First-principles data

tetragonal Ti-Re-Ni compound Ti3ReNi2 (space group P4/mmm, no. 123), +3% uniaxial strain along [100], other dimensions held
functional: r²SCAN+rVV10
density of states within about 0.2 eV of the Fermi energy: 1.048 states/eV per atom
strain energy E_s: 11.00 meV per atom
uniaxial stress (tension positive): 8.276 GPa